According to DFT (r2SCAN), Sr3CuIrO6 (C2/c) (at 300 kelvin) has a third-order force as a percentage of the second-order force for classical thermal displacements of 16, a percentage contribution of four-phonon processes to the scattering of heat-carrying phonons of 4 and an off-diagonal contribution to lattice thermal conductivity in percent of 8.

At the r2SCAN+rVV10 level, AgBi2SbS6 (R3) shows an upper limit of the energy barrier to polarisation reversal of 177 meV/atom, a potential-well depth of the polar phase (upper limit) of 177 meV/atom and an energy of the nonpolar reference structure relative to the polar phase of 177 meV/atom.

According to DFT (r2SCAN), CaMgSn (P4/nmm) (at 600 K) has a median mean free path of heat-carrying phonons of 12 nm, a median group velocity of heat-carrying phonons of 2.3 km/s and a median phonon lifetime (heat-carrying modes) of 5.6 ps.

At the r2SCAN+rVV10 and r2SCAN level, CsSeCN (Pnma) shows a Frohlich constant for electrons of 4.21, an electron polaron binding energy Ep of 72 meV, an electron-polaron mass m_pol of 2.9 m₀ and an effective LO phonon energy ħω_LO of 16 meV.

According to hybrid DFT (HSE06), BaMg(SeO4)2 (R-3) has an optical dielectric constant of 2.82, a refractive index n of 1.68, an optical birefringence of 0.044, a normal-incidence reflectivity from ε∞ of 0.064 and a clamped-ion polarisability of 14.9 Å³ per formula unit.

According to DFT (r2SCAN), BiRuSe (P21/c) (at 600 kelvin) has a κ_lat of 5.5 W/(m K), a phonon thermal conductivity of the isotopically pure crystal of 5.5 W/(m K), a lattice thermal conductivity at a grain size of 100 nm of 3.2 W/(m K), a lattice thermal diffusivity αL of 2.9 mm²/s, a constant-volume volumetric heat capacity ρc_v of 1.92 MJ/(m³ K) and a heat-capacity-weighted mean anharmonic linewidth relative to frequency (%) of 0.97.

At the r2SCAN and HSE06 level, MnGa2SeS3 (P1) (remark: signs depend on the cell's orientation) shows a piezoelectric constant e31 of -0.01 C/m2, a piezoelectric constant e32 of 0.06 C/m2, a piezoelectric constant e33 of -0.01 C/m2, a piezoelectric constant e34 of 0.00 C/m2, a piezoelectric constant e35 of -0.03 C/m2 and a piezoelectric constant e36 of 0.17 C/m2.

At the DFT (r2SCAN) level, Ba3Si6O9N4 (P3) shows an rms thermal displacement of N atoms parallel to c at 298 K of 0.099 Å and a root-mean-square displacement of nitrogen perpendicular to the c axis at 298 K of 0.065 Å.